First-principles data

When F on O's site next to interstitial F in monoclinic ZrO2 in P21/c (charge 0, on the O site with 3 Zr at 2.05 to 2.16 Å) is calculated with r2SCAN, the Bader charge of Zr (one atom 1.9 Å from the defect's centre) is 2.69 e, the Bader charge of Zr (one atom 2.1 Å from the defect's centre) is 2.69 e, the Bader charge of O (one atom 2.5 Å from the defect's centre) is -1.36 e, the Bader charge of Zr (one atom 2.6 Å from the defect's centre) is 2.66 e, the Bader charge of O (mean over 3 atoms 2.8 Å from the defect's centre) is -1.29 e and the Bader charge of O (one atom 2.9 Å from the defect's centre) is -1.28 e.